rhombohedral RhBO3 (space group #167), Ru_Rh defect, site fraction 1/8 by r2SCAN → lattice parameter a 4.659 Å, lattice constant c 14.46 Å, mean dopant–neighbour distance over the 6 closest atoms 2.041 Å, relative variation of the volume per atom 0.250 %